DFT results

optB88-vdW//rev-vdW-DF2 predicts that the surface reaction cyclo[C(CH3)CH2CH2CH2CH2](ads) → cyclo[C(CH3)CH2CH2CH2CH](ads) + H(ads) on Ir(100) (remark: the same calculation in rev-vdW-DF2 missed its lab check) has an activation barrier relative to the adsorbed reactant of 0.31 eV.